DFT results

AlAs (F-43m) with Te replacing 3.12% of the As atoms (6.8×10²⁰ cm⁻³) (periodic array of neutral dopants, at the undoped r2SCAN lattice, no spin-orbit coupling) was studied in LAK on r2SCAN geometries (remark: the same calculation in HSE06 missed its lab check), where its optical effective mass for the same electron doping modeled by a rigid Fermi-level shift in the undoped host equals 0.432 m₀ and its unscreened plasma energy of the undoped host in the rigid-band approximation at the same electron concentration equals 1.48 eV.
Within r²SCAN, AlSb (F-43m) with a substitutional selenium concentration of 1.1×10²¹ cm⁻³ (6.25% of the antimony sublattice) (periodic array of neutral dopants, at the undoped r2SCAN+rVV10 lattice, no spin-orbit coupling) (remark: the same calculation in HSE06 missed its lab check; the sampled k-points may miss some valleys) is found to have an optical mass m_opt with the donors replaced by host atoms and jellium at the same free-electron count of 0.413 m₀ and an unscreened Drude plasma energy with the dopants replaced by jellium at the same free-electron density of 1.89 eV.
BP (F-43m) with Si on 3.12% of the P sites (1.3×10²¹ cm⁻³) (periodic array of neutral dopants, at the undoped r2SCAN lattice, no spin-orbit coupling) was studied in TASK on r2SCAN geometries (remark: the same calculation in HSE06 missed its lab check), where its Drude effective mass for an equal density of holes in the rigid bands of the undoped host equals 0.374 m₀ and its unscreened intraband plasma energy ħω_p of the dopant-free host with the Fermi level rigidly shifted to the same hole density equals 2.22 eV.
Within HSE06 on r2SCAN+rVV10 geometries, 2H-WSe2 (P63/mmc) with Br on 6.25% of the Se sites (2.0×10²¹ cm⁻³) (bulk layered crystal, periodic array of neutral dopants, at the undoped r2SCAN+rVV10 lattice, no spin-orbit coupling) (remark: this method missed its lab check) is found to have an optical effective mass for the same electron doping modeled by a rigid Fermi-level shift in the undoped host of 0.582 m₀ and an unscreened plasma energy of the undoped host in the rigid-band approximation at the same electron concentration of 2.18 eV.
2H-MoSe2 (P63/mmc) with I on 6.25% of the Se sites (2.0×10²¹ cm⁻³) (bulk layered crystal, periodic array of neutral dopants, at the undoped r2SCAN+rVV10 lattice, no spin-orbit coupling) was studied in r2SCAN on r2SCAN+rVV10 geometries (remark: the same calculation in HSE06 missed its lab check; the sampled k-points may miss some valleys), where its optical mass m_opt with the donors replaced by host atoms and jellium at the same free-electron count equals 0.773 m₀ and its unscreened Drude plasma energy with the dopants replaced by jellium at the same free-electron density equals 1.90 eV.
BAs (F-43m) with Si on 1.56% of the B sites (5.7×10²⁰ cm⁻³) (periodic array of neutral dopants, at the undoped r2SCAN lattice, no spin-orbit coupling) was studied in LAK on r2SCAN geometries (remark: the same calculation in HSE06 missed its lab check), where its optical effective mass for the same electron doping modeled by a rigid Fermi-level shift in the undoped host equals 0.335 m₀ and its unscreened plasma energy of the undoped host in the rigid-band approximation at the same electron concentration equals 1.53 eV.
Ta-doped cubic SrTiO₃ (Pm-3m) with 12.5% of the Ti sites substituted (2.1×10²¹ cm⁻³) (periodic array of neutral dopants, at the undoped r2SCAN lattice, no spin-orbit coupling) was studied in TASK on r2SCAN geometries (remark: the same calculation in HSE06 missed its lab check; forms that distort the whole host were lower), where its optical effective mass for the same electron doping modeled by a rigid Fermi-level shift in the undoped host equals 0.803 m₀ and its unscreened plasma energy of the undoped host in the rigid-band approximation at the same electron concentration equals 1.90 eV.
AlAs (F-43m) with a substitutional sulfur concentration of 1.4×10²¹ cm⁻³ (6.25% of the arsenic sublattice) (periodic array of neutral dopants, at the undoped r2SCAN lattice, no spin-orbit coupling) was studied in TASK on r2SCAN geometries (remark: the same calculation in HSE06 missed its lab check), where its optical effective mass for the same electron doping modeled by a rigid Fermi-level shift in the undoped host equals 0.421 m₀ and its unscreened plasma energy of the undoped host in the rigid-band approximation at the same electron concentration equals 2.11 eV.
InAlP2 (P-4m2) with S on 3.12% of the P sites (6.8×10²⁰ cm⁻³) (ordered alloy, periodic array of neutral dopants, at the undoped r2SCAN lattice, no spin-orbit coupling) was studied in LAK on r2SCAN geometries (remark: the same calculation in HSE06 missed its lab check; the sampled k-points may miss some valleys), where its optical mass m_opt with the donors replaced by host atoms and jellium at the same free-electron count equals 0.463 m₀ and its unscreened Drude plasma energy with the dopants replaced by jellium at the same free-electron density equals 1.42 eV.
AlP (F-43m) with S replacing 1.56% of the P atoms (3.8×10²⁰ cm⁻³) (periodic array of neutral dopants, at the undoped r2SCAN lattice, no spin-orbit coupling) was studied in r²SCAN (remark: the same calculation in HSE06 missed its lab check), where its optical effective mass for the same electron doping modeled by a rigid Fermi-level shift in the undoped host equals 0.387 m₀ and its unscreened plasma energy of the undoped host in the rigid-band approximation at the same electron concentration equals 1.16 eV.
Sb-substituted 2H-MoS₂ (P63/mmc, 2.08% of S replaced, N_Sb = 7.7×10²⁰ cm⁻³) (bulk layered crystal, periodic array of neutral dopants, at the undoped r2SCAN+rVV10 lattice, no spin-orbit coupling) was studied in r2SCAN on r2SCAN+rVV10 geometries (remark: the same calculation in HSE06 missed its lab check), where its Drude effective mass for an equal density of holes in the rigid bands of the undoped host equals 0.858 m₀ and its unscreened intraband plasma energy ħω_p of the dopant-free host with the Fermi level rigidly shifted to the same hole density equals 1.11 eV.
cubic BN (F-43m) with C on 3.12% of the N sites (2.7×10²¹ cm⁻³) (periodic array of neutral dopants, at the undoped r2SCAN lattice, site symmetry -43m, no spin-orbit coupling) was studied in TASK on r2SCAN geometries (remark: the same calculation in HSE06 missed its lab check; another form is close in energy, and other methods may prefer it), where its Drude effective mass for an equal density of holes in the rigid bands of the undoped host equals 0.693 m₀ and its unscreened intraband plasma energy ħω_p of the dopant-free host with the Fermi level rigidly shifted to the same hole density equals 2.30 eV.
BAs (F-43m) with S on 6.25% of the As sites (2.3×10²¹ cm⁻³) (periodic array of neutral dopants, at the undoped r2SCAN lattice, no spin-orbit coupling) was studied in TASK on r2SCAN geometries (remark: the same calculation in HSE06 missed its lab check), where its optical effective mass for the same electron doping modeled by a rigid Fermi-level shift in the undoped host equals 0.388 m₀ and its unscreened plasma energy of the undoped host in the rigid-band approximation at the same electron concentration equals 2.85 eV.
Within LAK on r2SCAN geometries, cubic diamond (Fd-3m) with 0.781% substitution of C by Sb (dopant density 1.4×10²¹ cm⁻³) (periodic array of neutral dopants, at the undoped r2SCAN lattice, no spin-orbit coupling) (remark: the same calculation in HSE06 missed its lab check) is found to have an optical effective mass for the same electron doping modeled by a rigid Fermi-level shift in the undoped host of 0.413 m₀ and an unscreened plasma energy of the undoped host in the rigid-band approximation at the same electron concentration of 2.15 eV.
Within HSE06 on r2SCAN geometries, BAs (F-43m) with Se on 6.25% of the As sites (2.3×10²¹ cm⁻³) (periodic array of neutral dopants, at the undoped r2SCAN lattice, no spin-orbit coupling) (remark: this method missed its lab check) is found to have an optical effective mass for the same electron doping modeled by a rigid Fermi-level shift in the undoped host of 0.392 m₀ and an unscreened plasma energy of the undoped host in the rigid-band approximation at the same electron concentration of 2.83 eV.
Within LAK on r2SCAN geometries, BAs (F-43m) with Mg on 6.25% of the B sites (2.3×10²¹ cm⁻³) (periodic array of neutral dopants, at the undoped r2SCAN lattice, no spin-orbit coupling) (remark: the same calculation in HSE06 missed its lab check) is found to have a Drude effective mass for an equal density of holes in the rigid bands of the undoped host of 0.388 m₀ and an unscreened intraband plasma energy ħω_p of the dopant-free host with the Fermi level rigidly shifted to the same hole density of 2.85 eV.
O-doped 3C-SiC (F-43m) with 3.12% of the C sites substituted (1.5×10²¹ cm⁻³) (periodic array of neutral dopants, at the undoped r2SCAN lattice, site symmetry 3m, no spin-orbit coupling) was studied in TASK on r2SCAN geometries (remark: the same calculation in HSE06 missed its lab check; another form is close in energy, and other methods may prefer it), where its optical effective mass for the same electron doping modeled by a rigid Fermi-level shift in the undoped host equals 0.385 m₀ and its unscreened plasma energy of the undoped host in the rigid-band approximation at the same electron concentration equals 3.29 eV.
GaP (F-43m) with Sn on 6.25% of the Ga sites (1.5×10²¹ cm⁻³) (periodic array of neutral dopants, at the undoped r2SCAN lattice, no spin-orbit coupling) was studied in r²SCAN (remark: the same calculation in HSE06 missed its lab check), where its optical effective mass for the same electron doping modeled by a rigid Fermi-level shift in the undoped host equals 0.402 m₀ and its unscreened plasma energy of the undoped host in the rigid-band approximation at the same electron concentration equals 2.30 eV.
α-Ga₂O₃ (R-3c) with 1.04 at.% of the O sublattice occupied by H (6.5×10^20 cm^-3) (periodic array of neutral dopants, at the undoped r2SCAN lattice, no spin-orbit coupling) was studied in LAK on r2SCAN geometries (remark: the same calculation in HSE06 missed its lab check), where its optical effective mass for the same electron doping modeled by a rigid Fermi-level shift in the undoped host equals 0.377 m₀ and its unscreened plasma energy of the undoped host in the rigid-band approximation at the same electron concentration equals 1.54 eV.
Within LAK on r2SCAN+rVV10 geometries, Sb-substituted 2H-WSe₂ (P63/mmc, 1% of Se replaced, N_Sb = 3.2×10²⁰ cm⁻³) (bulk layered crystal, periodic array of neutral dopants, at the undoped r2SCAN+rVV10 lattice, no spin-orbit coupling) (remark: the same calculation in HSE06 missed its lab check) is found to have a Drude effective mass for an equal density of holes in the rigid bands of the undoped host of 0.827 m₀ and an unscreened intraband plasma energy ħω_p of the dopant-free host with the Fermi level rigidly shifted to the same hole density of 0.733 eV.
AlP (F-43m) with Si replacing 3.12% of the Al atoms (7.6×10²⁰ cm⁻³) (periodic array of neutral dopants, at the undoped r2SCAN lattice, no spin-orbit coupling) was studied in HSE06 on r2SCAN geometries (remark: this method missed its lab check), where its optical effective mass for the same electron doping modeled by a rigid Fermi-level shift in the undoped host equals 0.408 m₀ and its unscreened plasma energy of the undoped host in the rigid-band approximation at the same electron concentration equals 1.60 eV.
α-Ga2O3 (R-3c) with Sn on 6.25% of the Ga sites (2.6×10²¹ cm⁻³) (periodic array of neutral dopants, at the undoped r2SCAN lattice, no spin-orbit coupling) was studied in TASK on r2SCAN geometries (remark: the same calculation in HSE06 missed its lab check), where its optical effective mass for the same electron doping modeled by a rigid Fermi-level shift in the undoped host equals 0.539 m₀ and its unscreened plasma energy of the undoped host in the rigid-band approximation at the same electron concentration equals 2.57 eV.
α-Ga2O3 (R-3c) with Zr on 3.12% of the Ga sites (1.3×10²¹ cm⁻³) (periodic array of neutral dopants, at the undoped r2SCAN lattice, no spin-orbit coupling) was studied in LAK on r2SCAN geometries (remark: the same calculation in HSE06 missed its lab check), where its optical effective mass for the same electron doping modeled by a rigid Fermi-level shift in the undoped host equals 0.438 m₀ and its unscreened plasma energy of the undoped host in the rigid-band approximation at the same electron concentration equals 2.02 eV.
Within TASK on r2SCAN geometries, AlAs (F-43m) with a substitutional silicon concentration of 1.4×10²¹ cm⁻³ (6.25% of the aluminum sublattice) (periodic array of neutral dopants, at the undoped r2SCAN lattice, no spin-orbit coupling) (remark: the same calculation in HSE06 missed its lab check) is found to have an optical effective mass for the same electron doping modeled by a rigid Fermi-level shift in the undoped host of 0.421 m₀ and an unscreened plasma energy of the undoped host in the rigid-band approximation at the same electron concentration of 2.11 eV.
BP (F-43m) with Te on 6.25% of the P sites (2.7×10²¹ cm⁻³) (periodic array of neutral dopants, at the undoped r2SCAN lattice, no spin-orbit coupling) was studied in LAK on r2SCAN geometries (remark: the same calculation in HSE06 missed its lab check), where its optical effective mass for the same electron doping modeled by a rigid Fermi-level shift in the undoped host equals 0.452 m₀ and its unscreened plasma energy of the undoped host in the rigid-band approximation at the same electron concentration equals 2.86 eV.
BAs (F-43m) with a substitutional cadmium concentration of 2.3×10²¹ cm⁻³ (6.25% of the boron sublattice) (periodic array of neutral dopants, at the undoped r2SCAN lattice, no spin-orbit coupling) was studied in r²SCAN (remark: the same calculation in HSE06 missed its lab check), where its Drude effective mass for an equal density of holes in the rigid bands of the undoped host equals 0.379 m₀ and its unscreened intraband plasma energy ħω_p of the dopant-free host with the Fermi level rigidly shifted to the same hole density equals 2.88 eV.
Within TASK on r2SCAN geometries, BP (F-43m) with Se on 3.12% of the P sites (1.3×10²¹ cm⁻³) (periodic array of neutral dopants, at the undoped r2SCAN lattice, no spin-orbit coupling) (remark: the same calculation in HSE06 missed its lab check) is found to have an optical effective mass for the same electron doping modeled by a rigid Fermi-level shift in the undoped host of 0.387 m₀ and an unscreened plasma energy of the undoped host in the rigid-band approximation at the same electron concentration of 2.19 eV.